* CuPO4 (C2/c): r2SCAN meta-GGA conduction-band effective mass 4.20 mₑ
* InLi2NaBr6 (R3): r2SCAN+rVV10 conduction-band effective mass 0.73 mₑ
* C16H13BrO4 (P-1): r2SCAN+rVV10 conduction-band effective mass 5.90 mₑ
* IrCd2K2O6 (C2/m): r2SCAN meta-GGA conduction-band effective mass 1.50 mₑ
* Au2Rb4BrCl (P2/m): r2SCAN+rVV10 conduction-band effective mass 0.43 mₑ
* AgSi2BO6 (C2/c): r2SCAN meta-GGA conduction-band effective mass 0.62 mₑ
* NpNaSeS (R3m): r2SCAN+rVV10 conduction-band effective mass 0.57 mₑ
* Bi2ClF5 (Immm): r2SCAN meta-GGA conduction-band effective mass 0.47 mₑ
* K3ReO2C4N4 (P-1): r2SCAN meta-GGA conduction-band effective mass 12.00 mₑ
* C11H8ClN3O (P-1): r2SCAN+rVV10 conduction-band effective mass 5.40 mₑ
* EuLiRb2Br6 (Fm-3m): r2SCAN+rVV10 conduction-band effective mass 10.00 mₑ
* Cs3Ba2NpO6 (C2/m): r2SCAN meta-GGA conduction-band effective mass 3.50 mₑ